Computed values

Formula	Symmetry	Functional	Remark	Result
BiAlIrO6	P-31c	DFT-r2SCAN	may be too low, without LO-TO splitting	high-frequency edge of the phonon DOS 702 cm-1
gibbsite ATH	-	r²SCAN+rVV10	-	high-frequency edge of the phonon DOS 3748 cm-1; maximum longitudinal phonon frequency at the Gamma point 3748 cm-1; first moment of the normalized phonon density of states 1001 cm-1; Debye temperature from the mean phonon frequency 1919 K; widest phononic band gap 2268 cm-1; zero-point energy (ZPE) 186.1 meV atom⁻¹
Zr6Co7Al16	Fm-3m	DFT-r2SCAN	-	high-frequency edge of the phonon DOS 402 cm-1; first moment of the normalized phonon density of states 245 cm-1; Debye temperature from the mean phonon frequency 471 K; widest phononic band gap 23 cm-1; zero-point energy (ZPE) 45.6 meV atom⁻¹; specific heat at constant volume at 298 K 0.458 J/g·K
SbSiTe₃	R3̄, No. 148	r²SCAN+rVV10	-	high-frequency edge of the phonon DOS 498 cm-1; first moment of the normalized phonon density of states 139 cm-1; Debye temperature from the mean phonon frequency 266 K; widest phononic band gap 144 cm-1; zero-point energy (ZPE) 25.8 meV atom⁻¹; specific heat at constant volume at 298 K 0.221 J/g·K